Simulation summary

Compound  System  Functional  Remark  Bond dissociation energy at 0 K [eV]
gas-phase dissociation PH2(OMe) → PH(OMe) + H  -  B2GP-PLYP-D3(BJ)//ωB97X-D3(BJ)  not checked against measurements  3.20
gas-phase dissociation SiPhCl2 → SiPhCl + Cl  -  PBE0-D3(BJ)//ωB97X-D3(BJ)  not checked against measurements  3.41
gas-phase fragmentation of CH3CF=CH2 into CH2CFCH2 and atomic hydrogen  parent molecule: 2-fluoropropene  B2GP-PLYP-D3(BJ)//ωB97X-D3(BJ)  not checked against measurements  3.73
the gas-phase dissociation TaO(OMe)3 → Ta(OMe)3 + O  -  B2GP-PLYP-D3(BJ)//ωB97X-D3(BJ)  not checked against measurements  7.98